First-principles data

Crystal & Case & Functional & Remark & Result \\
\hline
amorphous In-Ga-Zn-O (In:Ga:Zn = 5:1:6) & O atom (bonded to 2 In and 2 Zn; 3.92 Å from the defect) at interstitial H (charge +1; as a hydroxyl; nearest metals Zn at 2.2 Å, Zn at 2.5 Å, In at 2.6 Å, In at 2.7 Å and Ga at 2.9 Å) & LAK on r²SCAN geometries & such values missed their lab check; a learned potential made the glass & C_Q (e²qQ/h) of ¹⁷O -2.00 MHz \\
amorphous-phase InGaZnO₄ & O atom (neighbours Zn at 1.97 Å (which has 4 O), Zn at 2.04 Å (3 O), Zn at 2.07 Å (4 O), In at 2.13 Å (5 O); 2.78 Å from the defect) at an O vacancy (charge 0; the missing O was bonded to 1 Ga and 2 Zn; nearest metals Zn at 1.6 Å, Ga at 1.7 Å, Zn at 1.8 Å, Zn at 2.7 Å and Zn at 3.3 Å) & HSE06 on r²SCAN geometries & such values missed their lab check; a learned potential made the glass & C_Q (e²qQ/h) of ¹⁷O -2.35 MHz; EFG asymmetry parameter η 0.71 \\